First-principles data

PBEsol, harmonic run on CsCe2N3 in P-3m1 finished: lowest Γ-point optical phonon frequency (PBEsol, negative if imaginary) = 32 cm⁻¹, PBEsol maximum zone-center phonon frequency without the nonanalytic term = 465 cm⁻¹, PBEsol frequency of the softest cell-doubling mode (negative values denote imaginary modes) = 22 cm⁻¹, PBEsol frequency of the most unstable phonon mode (negative, or 0 if no mode is unstable) = 0 cm⁻¹, maximum lattice vibrational frequency at the PBEsol level = 526 cm⁻¹, average phonon frequency (PBEsol) = 220 cm⁻¹
PBEsol, harmonic run on La2LuScO6 in C2/m finished: lowest Γ-point optical phonon frequency (PBEsol, negative if imaginary) = -15 cm⁻¹, PBEsol maximum zone-center phonon frequency without the nonanalytic term = 668 cm⁻¹, PBEsol frequency of the softest cell-doubling mode (negative values denote imaginary modes) = -92 cm⁻¹, PBEsol frequency of the most unstable phonon mode (negative, or 0 if no mode is unstable) = -92 cm⁻¹, maximum lattice vibrational frequency at the PBEsol level = 674 cm⁻¹
PBEsol, harmonic run on CsBaAs in F-43m finished: lowest Γ-point optical phonon frequency (PBEsol, negative if imaginary) = 66 cm⁻¹, PBEsol maximum zone-center phonon frequency without the nonanalytic term = 112 cm⁻¹, PBEsol frequency of the softest cell-doubling mode (negative values denote imaginary modes) = 33 cm⁻¹, PBEsol frequency of the most unstable phonon mode (negative, or 0 if no mode is unstable) = 0 cm⁻¹, maximum lattice vibrational frequency at the PBEsol level = 136 cm⁻¹, average phonon frequency (PBEsol) = 74 cm⁻¹
PBEsol, harmonic run on NaNbB2O6 in P21 finished: lowest Γ-point optical phonon frequency (PBEsol, negative if imaginary) = 58 cm⁻¹, PBEsol maximum zone-center phonon frequency without the nonanalytic term = 1457 cm⁻¹, PBEsol frequency of the softest cell-doubling mode (negative values denote imaginary modes) = -28 cm⁻¹, PBEsol frequency of the most unstable phonon mode (negative, or 0 if no mode is unstable) = -28 cm⁻¹, maximum lattice vibrational frequency at the PBEsol level = 1479 cm⁻¹